DFT results

- La- and P-codoped o-HfO2 (Pca2₁), La at 3.12% and P at 3.12% of the cation sublattice, fully relaxed, one Hf30LaPO64 special quasirandom structure (SQS), single-domain, x_1 along the long axis and x_3 along P, with P referenced to fluorite: r²SCAN+rVV10 (remark: not checked against measurements) elastic tensor component C44 91 GPa, elastic tensor component C55 83 GPa, elastic tensor component C66 121 GPa
- Y- and F-doped o-Hf0.5Zr0.5O2 (Pca2₁), Y on 12.5% of cation sites and F on 6.25% of anion sites, fully relaxed, one Hf14Zr14Y4O60F4 special quasirandom structure (SQS), single-domain, x_1 along the long axis and x_3 along P, with P referenced to fluorite: r²SCAN+rVV10 (remark: not checked against measurements) elastic tensor component C44 85 GPa, elastic tensor component C55 83 GPa, elastic tensor component C66 117 GPa
- polar orthorhombic (Pca21) HfO2 with Al on 3.12% of the cation sites and H on 1.56% of the anion sites, stress-free, one quasi-random Hf31AlO63H cell, single domain, axis 1 the long one and 3 along the polarization as counted from fluorite: HSE (remark: not checked against measurements) elastic tensor component C44 98 GPa, elastic tensor component C55 83 GPa, elastic tensor component C66 129 GPa